{"formula": "hydroxylated β-Ga2O3(010), with 5.8 terminal OH and 5.8 bridging OH per nm²", "case": "surface O atom (bonded to 2 Ga, and to Ti of the adsorbate; 1.8 Å below the adsorbate-free surface's top heavy atom) beside the adsorbed product of the step O-H* + Ti(OiPr)4 → O-Ti(OiPr)3* + iPrOH, coverage 0.73 per nm²", "xc": "r2SCAN ΔSCF on r2SCAN+rVV10 geometries", "remark": "its lab check passed, but had no case like this; the product may have lower forms", "O 1s binding energy (referenced to the vacuum level of the adsorbate-free surface, calibrated to one measured line) [eV]": 535.64, "oxygen 1s core-electron binding energy shift (ΔCEBE) from the same level in the substrate [eV]": -0.10, "initial-state component of the O 1s binding energy shift with respect to the substrate line [eV]": 0.03, "final-state component of the O 1s CLS (referenced to the substrate line) [eV]": -0.13}
{"formula": "α-cristobalite SiO2(101) with 4.9 Q³ silanols/nm²", "case": "O atom (in C4H13N2OSi; bonded to H and Si; accepting an H bond from O, donating an H bond to O) of the adsorbed product of the step O-SiH(NMe2)2* + H2O2 → O-Si(NMe2)2(OH)* + H2O (earlier: SiH(NMe2)3 binds at O-H and loses NMe2 as HNMe2), coverage 0.61 per nm²", "xc": "PBEsol ΔSCF on r2SCAN+rVV10 geometries", "remark": "its lab check passed, but had no case like this; the product may have lower forms", "O 1s binding energy (referenced to the vacuum level of the adsorbate-free surface, calibrated to one measured line) [eV]": 538.50, "oxygen 1s core-electron binding energy shift (ΔCEBE) from the same level in the substrate [eV]": 0.56}
{"formula": "bare (-111) surface of monoclinic HfO2", "case": "surface O atom (bonded to 2 Hf, and to Al of the adsorbate; level with the adsorbate-free surface's top heavy atom) beside intact adsorbed AlMe3, coverage 0.76 per nm²", "xc": "PBEsol ΔSCF on r2SCAN+rVV10 geometries", "remark": "its lab check passed, but had no case like this", "O 1s binding energy (referenced to the vacuum level of the adsorbate-free surface, calibrated to one measured line) [eV]": 535.27, "oxygen 1s core-electron binding energy shift (ΔCEBE) from the same level in the substrate [eV]": -0.39}
{"formula": "surface-hydroxylated m-ZrO2(001) (7.5 OH_br/nm²)", "case": "surface O atom (bonded to H and 2 Zr; accepting an H bond from O, donating an H bond to O; 0.2 Å below the adsorbate-free surface's top heavy atom) beside reacted acetic acid (split into C2H3O2 (on Zr) and H (on O)), coverage 0.93 per nm²", "xc": "PBEsol ΔSCF on r2SCAN+rVV10 geometries", "remark": "its lab check passed, but had no case like this; other products may be lower", "O 1s binding energy (referenced to the vacuum level of the adsorbate-free surface, calibrated to one measured line) [eV]": 536.19, "oxygen 1s core-electron binding energy shift (ΔCEBE) from the same level in the substrate [eV]": 1.06}
{"formula": "bare (101) surface of anatase TiO2", "case": "O atom (bonded to C, and to Ti of the surface; accepting an H bond from O) of intact adsorbed hexafluoroacetylacetone (enol), coverage 0.86 per nm²", "xc": "HSE06 ΔSCF on r2SCAN+rVV10 geometries", "remark": "its lab check passed, but had no case like this; at best metastable, as a reacted form is lower", "O 1s binding energy (referenced to the vacuum level of the adsorbate-free surface, calibrated to one measured line) [eV]": 536.91, "oxygen 1s core-electron binding energy shift (ΔCEBE) from the same level in the substrate [eV]": 1.26}
{"formula": "clean wurtzite ZnO(10-10)", "case": "surface O atom (bonded to 2 Zn, and to Si of the adsorbate; 0.5 Å above the adsorbate-free surface's top heavy atom) beside the adsorbed product of the step SiH3* → SiH2* + H* (earlier: SiH3(NiPr2) dissociates at its bond to NiPr2), coverage 0.75 per nm²", "xc": "r2SCAN ΔSCF on r2SCAN+rVV10 geometries", "remark": "its lab check passed, but had no case like this; the product may have lower forms", "O 1s binding energy (referenced to the vacuum level of the adsorbate-free surface, calibrated to one measured line) [eV]": 536.38, "oxygen 1s core-electron binding energy shift (ΔCEBE) from the same level in the substrate [eV]": 0.91, "initial-state component of the O 1s binding energy shift with respect to the substrate line [eV]": 0.42, "final-state component of the O 1s CLS (referenced to the substrate line) [eV]": 0.49}
{"formula": "hydroxylated α-Al2O3(0001), with 15.3 bridging OH per nm²", "case": "surface O atom (bonded to H and 2 Al, and to W of the adsorbate; donating 2 H bonds to O; 0.2 Å above the adsorbate-free surface's top heavy atom) beside the adsorbed product of the step W(CO)6 → W(CO)5* + CO, coverage 0.73 per nm²", "xc": "PBEsol ΔSCF on r2SCAN+rVV10 geometries", "remark": "its lab check passed, but had no case like this; the product may have lower forms", "O 1s binding energy (referenced to the vacuum level of the adsorbate-free surface, calibrated to one measured line) [eV]": 535.91, "oxygen 1s core-electron binding energy shift (ΔCEBE) from the same level in the substrate [eV]": 1.57}
{"formula": "bare Cu2O(111) surface", "case": "surface O atom (bonded to 2 Cu, and to Si of the adsorbate; 0.8 Å above the adsorbate-free surface's top heavy atom) beside reacted trisilylamine (split into H8NSi3 (on Cu and O) and H (on Cu)), coverage 0.81 per nm²", "xc": "r2SCAN ΔSCF on r2SCAN+rVV10 geometries", "remark": "its lab check passed, but had no case like this; another termination may be more stable; the surface is metastable, as it has a lower form; other products may be lower", "O 1s binding energy (referenced to the vacuum level of the adsorbate-free surface, calibrated to one measured line) [eV]": 536.72, "oxygen 1s core-electron binding energy shift (ΔCEBE) from the same level in the substrate [eV]": 0.99, "initial-state component of the O 1s binding energy shift with respect to the substrate line [eV]": -0.16, "final-state component of the O 1s CLS (referenced to the substrate line) [eV]": 1.15}
{"formula": "Ru(0001)-(2×2) with 0.25 ML of O in hcp sites", "case": "O atom (in a molecule with no bond to the surface; bonded to C and Si) of intact adsorbed SiMe3(OEt), coverage 0.99 per nm²", "xc": "PBEsol ΔSCF on r2SCAN+rVV10 geometries", "remark": "its lab check passed, but had no case like this", "O 1s BE (vs. EF, one-point calibration to experiment) [eV]": 531.76}
{"formula": "hydroxylated hexagonal La2O3(0001), with 10.0 OH per nm²", "case": "surface O atom (bonded to 2 La, and to Ti of the adsorbate; 0.1 Å below the adsorbate-free surface's top heavy atom) beside the adsorbed product of the step O-Ti(NMe2)3* + H2O → O-Ti(NMe2)2(OH)* + HNMe2 (earlier: Ti(NMe2)4 binds at O-H and loses NMe2 as HNMe2), coverage 0.83 per nm²", "xc": "PBEsol ΔSCF on r2SCAN+rVV10 geometries", "remark": "its lab check passed, but had no case like this; one of several forms of this termination; the surface is metastable, as it has a lower form; the product may have lower forms; a little less sure, as it converged slowly", "O 1s binding energy (referenced to the vacuum level of the adsorbate-free surface, calibrated to one measured line) [eV]": 533.23}
{"formula": "bare TiN(100) surface", "case": "O atom (in OS; bonded to S, and to Ti of the surface) of reacted SOCl2 (split into OS (on Ti) and 2 × Cl (on Ti)), coverage 0.86 per nm²", "xc": "RPBE ΔSCF on r2SCAN+rVV10 geometries", "remark": "its lab check passed, but had no case like this; other products may be lower", "O 1s BE (vs. EF, one-point calibration to experiment) [eV]": 530.50}